First-principles data

orthorhombic CrTi2CN2 [Immm] by r2SCAN+rVV10 (remark: doubtful: it includes the strain energy of another functional's geometry) -> formation energy per atom -1.35 eV per atom
monoclinic GaNiPt [C2/m] by optPBE-vdW (remark: doubtful: it includes the strain energy of another functional's geometry) -> formation energy per atom -0.43 eV per atom